First-principles data

1. stack of α-In2Se3 (fourfold side up), α-In2Se3 (fourfold side down) and α-In2Se3 (fourfold side down) (bottom to top) in AcBbA CbBaC AbBcA stacking, sites lettered from the bottom, anions in capitals: rev-vdW-DF2 (remark: not checked against measurements; rough, as the gap is nearly or fully closed) interlayer binding energy per unit area per interface 16.73 meV/Å^2, electrostatic potential of the top vacuum region relative to the bottom one -626.5 mV, out-of-plane polarization P_2D (positive upward) -5.547 pC/m
2. bilayer PtSe2 in antiparallel alignment as it slides from the AbC AcB to the AbC BaC configuration, at +4% biaxial strain, sites lettered from the bottom, anions in capitals: optB86b-vdW (remark: not checked against measurements; sensitive to the choice of valence shells) layer-layer binding energy 26.34 meV/Å^2, interlayer slip barrier 35.23 meV per unit cell, energy barrier per unit area for interlayer sliding 2.733 meV/Å^2, peak interlayer shear stress τ_max 615 MPa
3. bilayer heterojunction with a MoS2 top layer and a polar CuGaP2Se6 bottom layer, 2×2 on 1×1 cells, the polar layer strained to fit, the polar layer's dipole away from MoS2, which lies on its side without the Cu: rev-vdW-DF2 (remark: not checked against measurements) layer-layer binding energy 17.56 meV/Å^2, vertical distance between the nearest atomic planes of adjacent layers 3.340 Å, out-of-plane electrostatic potential difference Δφ, vacuum above minus below -0.409 V
4. stack of MoSe2, WSe2 and WSe2 (bottom to top) in AbA BcB AbA stacking, sites lettered from the bottom, anions in capitals, strained to a common lattice: DFT (LDA) (remark: not checked against measurements; the LDA lacks long-range dispersion) interlayer binding energy per unit area per interface 12.54 meV/Å^2
5. monolayer MoSe2 on a polar monolayer of α-In2Se3-type In2S3, 2×2 on √3×√3 cells, rotated by 30°, the polar layer strained to fit, the polar layer's dipole away from MoSe2, which lies on its sixfold side: r2SCAN+rVV10 (remark: not checked against measurements; rough, as the gap is nearly or fully closed) layer-layer binding energy 15.33 meV/Å^2, vertical distance between the nearest atomic planes of adjacent layers 3.400 Å, electron transfer to MoSe2 from the polar layer -3.86 ×10¹² cm⁻²
6. HfS2/Ga2S3 heterobilayer with polar α-In2Se3-type Ga2S3, 1×1 on 1×1 cells, the polar layer strained to fit, the polar layer's dipole towards HfS2, which lies on its fourfold side: r2SCAN+rVV10 (remark: not checked against measurements) layer-layer binding energy 16.61 meV/Å^2, vertical distance between the nearest atomic planes of adjacent layers 3.080 Å, out-of-plane electrostatic potential difference Δφ, vacuum above minus below 1.536 V, electron transfer to HfS2 from the polar layer 0.64 ×10¹² cm⁻²
7. monolayer BN on a polar monolayer of α-In2Se3-type Ga2Se3, √7×√7 on √3×√3 cells, rotated by 11°, the polar layer strained to fit, the polar layer's dipole towards BN, which lies on its fourfold side: r2SCAN+rVV10 (remark: not checked against measurements) layer-layer binding energy 14.34 meV/Å^2, vertical distance between the nearest atomic planes of adjacent layers 3.490 Å, out-of-plane electrostatic potential difference Δφ, vacuum above minus below 1.372 V, electron transfer to BN from the polar layer -4.91 ×10¹² cm⁻²
8. 4-layer stack of H-MoTe2 in AbA BcB CbC BcB stacking, sites lettered from the bottom, anions in capitals: r2SCAN+rVV10 (remark: not checked against measurements) interlayer binding energy per unit area per interface 22.34 meV/Å^2, electrostatic potential of the top vacuum region relative to the bottom one -52.2 mV, out-of-plane polarization P_2D (positive upward) -0.462 pC/m
9. antiparallel bilayer of GaSe sliding from AbbA BaaB to AbbA CbbC stacking, sites lettered from the bottom, anions in capitals: optB86b-vdW (remark: not checked against measurements; sensitive to the choice of valence shells) interlayer binding energy (in AbbA CbbC stacking) 18.69 meV/Å², sliding barrier (out of AbbA CbbC stacking) 15.71 meV per unit cell, sliding barrier per area (out of AbbA CbbC stacking) 1.274 meV/Å², sliding barrier (out of AbbA BaaB stacking) 13.08 meV per unit cell, peak interlayer shear stress (out of AbbA CbbC stacking) 300 MPa
10. monolayer HfSe2 on a polar monolayer of α-In2Se3-type Ga2Se3, 1×1 on 1×1 cells, the polar layer strained to fit, the polar layer's dipole towards HfSe2, which lies on its fourfold side: rev-vdW-DF2 (remark: not checked against measurements; rough, as the gap is nearly or fully closed) layer-layer binding energy 18.69 meV/Å^2, vertical distance between the nearest atomic planes of adjacent layers 3.070 Å
11. 6-layer MoSe2 nanosheet in an AbA-BcB-CaC-AbA-BcB-CaC arrangement, sites lettered from the bottom, anions in capitals: DFT (LDA) (remark: not checked against measurements; the LDA lacks long-range dispersion) interlayer binding energy per unit area per interface 12.84 meV/Å^2
12. bilayer of α-In2Se3-type Ga2S3 (fourfold side down) on α-In2Se3-type Ga2S3 (fourfold side up) sliding from AcBbA BaAcB to AcBbA CbBaC stacking, sites lettered from the bottom, anions in capitals: optB86b-vdW (remark: not checked against measurements; sensitive to the choice of valence shells) interlayer binding energy (in AcBbA CbBaC stacking) 19.43 meV/Å², peak interlayer shear stress (out of AcBbA CbBaC stacking) 335 MPa
13. SnSe2/Ga2Se3 heterobilayer with polar α-In2Se3-type Ga2Se3, 1×1 on 1×1 cells, the polar layer strained to fit, the polar layer's dipole away from SnSe2, which lies on its sixfold side: rev-vdW-DF2 (remark: not checked against measurements) layer-layer binding energy 18.61 meV/Å^2, vertical distance between the nearest atomic planes of adjacent layers 2.940 Å
14. a parallel bilayer of SnS2 sliding from AbC AbC to AbC BcA stacking, sites lettered from the bottom, anions in capitals: rev-vdW-DF2 (remark: not checked against measurements; sensitive to the choice of valence shells) interlayer binding energy (in AbC AbC stacking) 17.22 meV/Å², sliding barrier (out of AbC AbC stacking) 26.06 meV per unit cell, sliding barrier per area (out of AbC AbC stacking) 2.227 meV/Å², sliding barrier (out of AbC BcA stacking) 9.99 meV per unit cell, peak interlayer shear stress (out of AbC AbC stacking) 467 MPa
15. parallel bilayer of GaS on H-MoTe2 sliding from AbA BccB to AbA CaaC stacking, sites lettered from the bottom, anions in capitals, strained to a common lattice: optB86b-vdW (remark: not checked against measurements; sensitive to the choice of valence shells) interlayer binding energy (in AbA BccB stacking) 21.66 meV/Å², sliding barrier (out of AbA BccB stacking) 21.61 meV per unit cell, sliding barrier per area (out of AbA BccB stacking) 1.975 meV/Å², sliding barrier (out of AbA CaaC stacking) 9.33 meV per unit cell, peak interlayer shear stress (out of AbA BccB stacking) 443 MPa
16. 4-layer MoS2 system with the bottom-to-top layer order AbA, CaC, AbA, BcB, sites lettered from the bottom, anions in capitals: DFT (LDA) (remark: not checked against measurements; the LDA lacks long-range dispersion) interlayer binding energy per unit area per interface 12.63 meV/Å^2
17. bilayer heterojunction with a MoS2 top layer and a polar CuInP2S6 bottom layer, 2×2 on 1×1 cells, the polar layer strained to fit, the polar layer's dipole away from MoS2, which lies on its side without the Cu: optB86b-vdW (remark: not checked against measurements) layer-layer binding energy 19.44 meV/Å^2, vertical distance between the nearest atomic planes of adjacent layers 3.260 Å, out-of-plane electrostatic potential difference Δφ, vacuum above minus below -0.457 V
18. 5-layer stack of BN in Ab Ba Ab Ba Ab stacking, sites lettered from the bottom, anions in capitals: r2SCAN+rVV10 (remark: not checked against measurements) interlayer binding energy per unit area per interface 21.37 meV/Å^2, electrostatic potential of the top vacuum region relative to the bottom one 0.0 mV, out-of-plane polarization P_2D (positive upward) 0.000 pC/m
19. bilayer of GaSe-type In2SSe (S-In-In-Se from the bottom) on InSe sliding from AbbA BccB to AbbA CaaC stacking, sites lettered from the bottom, anions in capitals, strained to a common lattice: DFT (LDA) (remark: not checked against measurements; the LDA lacks long-range dispersion) interlayer binding energy (in AbbA BccB stacking) 10.10 meV/Å²
20. a bilayer of WSSe (S-W-Se from the bottom) on WSe2 sliding from AbA BaB to AbA CbC stacking, sites lettered from the bottom, anions in capitals, strained to a common lattice: optB86b-vdW (remark: not checked against measurements; sensitive to the choice of valence shells) layer-layer binding energy in the AbA BaB registry 25.12 meV/Å^2, sliding energy barrier from AbA BaB stacking 23.93 meV per unit cell, sliding barrier per area (initial stacking AbA BaB) 2.597 meV/Å^2, interlayer sliding barrier starting from AbA CbC stacking 5.25 meV per unit cell, max. interlayer shear stress (initial stacking AbA BaB) 564 MPa
21. 3-layer WS2 with AbA CaC AcA stacking, sites lettered from the bottom, anions in capitals: r2SCAN+rVV10 (remark: not checked against measurements) interlayer binding energy per unit area per interface 22.23 meV/Å^2, electrostatic potential of the top vacuum region relative to the bottom one 54.3 mV, out-of-plane polarization P_2D (positive upward) 0.481 pC/m
22. bilayer of WSSe (S-W-Se from the bottom) on WSSe (Se-W-S from the bottom) sliding from AbA BaB to AbA CbC stacking, sites lettered from the bottom, anions in capitals: rev-vdW-DF2 (remark: not checked against measurements; sensitive to the choice of valence shells) layer-layer binding energy in the AbA BaB registry 22.30 meV/Å^2, sliding energy barrier from AbA BaB stacking 20.60 meV per unit cell, sliding barrier per area (initial stacking AbA BaB) 2.275 meV/Å^2, interlayer sliding barrier starting from AbA CbC stacking 8.20 meV per unit cell, max. interlayer shear stress (initial stacking AbA BaB) 522 MPa
23. bilayer of GaSe-type Ga2SSe (Se-Ga-Ga-S from the bottom) on H-MoTe2 sliding from AbA BaaB to AbA CbbC stacking, sites lettered from the bottom, anions in capitals, strained to a common lattice: DFT (LDA) (remark: not checked against measurements; the LDA lacks long-range dispersion) interlayer binding energy (in AbA BaaB stacking) 11.64 meV/Å²
24. a 3-layer stack of MoSi2N4 in AbBcBbA BcCaCcB CaAbAaC stacking, sites lettered from the bottom, anions in capitals: DFT (LDA) (remark: not checked against measurements; the LDA lacks long-range dispersion) interlayer binding energy per unit area per interface 9.09 meV/Å^2
25. bilayer ZrSe2 in antiparallel alignment as it slides from the AbC AcB to the AbC BaC configuration, at -2% biaxial strain, sites lettered from the bottom, anions in capitals: rev-vdW-DF2 (remark: not checked against measurements; rough, as the gap is nearly or fully closed; sensitive to the choice of valence shells) layer-layer binding energy 19.97 meV/Å^2, interlayer slip barrier 12.68 meV per unit cell, energy barrier per unit area for interlayer sliding 1.073 meV/Å^2, peak interlayer shear stress τ_max 252 MPa
26. 5-layer stack of WSe2 in AbA BcB CaC AcA BaB stacking, sites lettered from the bottom, anions in capitals: DFT (LDA) (remark: not checked against measurements; the LDA lacks long-range dispersion) interlayer binding energy per unit area per interface 12.70 meV/Å^2
27. 3-layer stack of WSi2N4 in AbBcBbA BaAcAaB AbBcBbA stacking, sites lettered from the bottom, anions in capitals: r2SCAN+rVV10 (remark: not checked against measurements) interlayer binding energy per unit area per interface 30.20 meV/Å^2, electrostatic potential of the top vacuum region relative to the bottom one 0.0 mV, out-of-plane polarization P_2D (positive upward) 0.000 pC/m
28. bilayer of H-WSTe (S-W-Te from the bottom) on WSe2 sliding from AbA BcB to AbA CaC stacking, sites lettered from the bottom, anions in capitals, strained to a common lattice: r2SCAN+rVV10 (remark: not checked against measurements) interlayer binding energy (in AbA BcB stacking) 22.10 meV/Å², sliding barrier (out of AbA BcB stacking) 19.07 meV per unit cell, sliding barrier per area (out of AbA BcB stacking) 1.991 meV/Å², sliding energy barrier from AbA CaC stacking 13.03 meV per unit cell, peak interlayer shear stress (out of AbA BcB stacking) 501 MPa
29. 6-layer stack of InSe in AbbA BccB CaaC AbbA BccB CaaC stacking, sites lettered from the bottom, anions in capitals: DFT (LDA) (remark: not checked against measurements; the LDA lacks long-range dispersion) interlayer binding energy per unit area per interface 10.18 meV/Å^2
30. antiparallel bilayer van der Waals heterostructure of SnSe2 on ZrSe2 switching from the AbC AcB to the AbC BaC state by sliding, sites lettered from the bottom, anions in capitals, strained to a common lattice: rev-vdW-DF2 (remark: not checked against measurements; sensitive to the choice of valence shells) interlayer binding energy (in AbC AcB stacking) 18.97 meV/Å², sliding barrier (out of AbC AcB stacking) 23.15 meV per unit cell, sliding barrier per area (out of AbC AcB stacking) 1.849 meV/Å², sliding barrier (out of AbC BaC stacking) 7.44 meV per unit cell, peak interlayer shear stress (out of AbC AcB stacking) 378 MPa
31. antiparallel bilayer van der Waals heterostructure of HfSe2 on ZrSe2 switching from the AbC AcB to the AbC BaC state by sliding, sites lettered from the bottom, anions in capitals, strained to a common lattice: optB86b-vdW (remark: not checked against measurements; sensitive to the choice of valence shells) interlayer binding energy (in AbC AcB stacking) 21.44 meV/Å², sliding barrier (out of AbC AcB stacking) 14.40 meV per unit cell, sliding barrier per area (out of AbC AcB stacking) 1.186 meV/Å², sliding barrier (out of AbC BaC stacking) 11.69 meV per unit cell, peak interlayer shear stress (out of AbC AcB stacking) 268 MPa
32. a parallel bilayer of WSi2N4 on MoSi2N4 sliding from AbBcBbA BcCaCcB to AbBcBbA CaAbAaC stacking, sites lettered from the bottom, anions in capitals, strained to a common lattice: DFT (LDA) (remark: not checked against measurements; the LDA lacks long-range dispersion) interlayer binding energy (in AbBcBbA CaAbAaC stacking) 9.31 meV/Å²